Computed values

Formula	Symmetry	Case	Theory	Remark	Surface energy γ [J/m^2]	experiment
cubic TiC(001) surface	-	17.2 Å thick film	r²SCAN	doubtful: it includes the strain energy of another functional's geometry	1.7	TiC (Fm-3m): mean surface energy = 1.19 J/m² (polycrystal)
TaGe2(0001) surface	No. 180	6.7 Å thick film	AM05	doubtful: it includes the strain energy of another functional's geometry	2.1	-
Ta3Ge4Si2(001) surface	No. 21	13.3 Å thick film	SevenNet-l3i5 (machine-learned potential)	-	1.3	-
PbMgO2(100) surface	No. 129	9.6 Å thick film	PBEsol+D3(BJ)	doubtful: it includes the strain energy of another functional's geometry	1.2	-
AlGaSr(11-20) surface	No. 187	8.7 Å thick film	GGA-PBEsol	-	1.1	-
C14 Cr2Ta(10-10) surface	-	4.2 Å thick film	r²SCAN	doubtful: it includes the strain energy of another functional's geometry	3.6	-
AlN	F-43m	(110) surface, 7.7 Å film	MACE-MPA-0 (machine-learned potential)	-	2.2	-
MoTaN2(11-20) surface	No. 156	6.1 Å thick film	PET-OMAD-S (machine-learned potential)	-	1.3	-
ordered AlP0.75As0.25(11-20) surface	No. 160	9.8 Å thick film	PET-MAD-S 1.6 (machine-learned potential)	-	0.9	-
RhRu2(001) surface	No. 15	4.2 Å thick film	r²SCAN	doubtful: it includes the strain energy of another functional's geometry	2.5	-
theta-Al2O3(100) surface	-	5.8 Å thick film	GGA-PBE	-	0.6	Al2O3 (phase not stated): mean surface energy = 0.905 J/m² (face)
rutile (TiO2)	-	(110)-oriented surface, 9.7 Å thick film	SevenNet-0+D3(BJ) (machine-learned potential)	-	1.1	TiO2 (rutile, P42/mnm): mean surface energy = 2.2 J/m² (surface enthalpy)
Y2O3(001) surface	No. 114	5.9 Å thick film	GGA-PBEsol	-	1.3	Y2O3 (cubic, Ia-3): mean surface energy = 1.66 J/m² (surface enthalpy)
PtPdSi2(100) surface	No. 31	5.4 Å thick film	revPBE	doubtful: it includes the strain energy of another functional's geometry	1.3	-
Al3Ag(010) surface	No. 166	8.7 Å thick film	PET-OMat-S (machine-learned potential)	-	0.9	-
NiAs-type VP	P63/mmc	(10-10) surface, 10.7 Å film	PW91	doubtful: it includes the strain energy of another functional's geometry	1.7	-